DFT results

Formula; System; Theory; Remark; Result
reaction Ru(dmbd)(CO)* → Ru(CO)* + dmbd* on Ru(10-15); dmbd: 2,3-dimethylbutadiene; r2SCAN+rVV10//rev-vdW-DF2; this method puts whole depositions too far uphill; ΔE_r (each adsorbed species calculated separately) -0.23 eV
GaN(0001) surface with hydrogen adatoms; "reaction Al(CH3)3(g) + H* → Al(CH3)2* + CH4(g) (exchange with a surface group; the molecule's C atom bonds to the surface group's H atom, and the rest of the molecule stays on the surface) at a surface Ga atom, H on 3 of every 4 surface atoms, 1.05 nm² slab cell"; HSE06-D3(BJ)//r2SCAN+rVV10; "not checked against measurements; other bonds change too"; "reaction energy after desorption of the gaseous product, relative to the separated reactants -1.82 eV; ΔE_rxn from the separated reactants to the adsorbed products, prior to desorption -1.96 eV; E_des (product) 0.14 eV"